Computed values

rev-vdW-DF2 gives solid Sc(C8H17N2)3 (C8H17N2 has SMILES CC[N-]C(C)=NC(C)(C)C) (molecular crystal, space group P21/c, 4 formula units per primitive cell, hypothetical packing copied from the Gd analogue) an average Sc–N bond length of 2.227 angstrom, a shortest intermolecular H···H distance of 2.04 angstrom, a closest approach of carbon and hydrogen atoms in different molecules of 2.75 angstrom and a closest approach of nitrogen and hydrogen atoms in different molecules of 2.81 angstrom.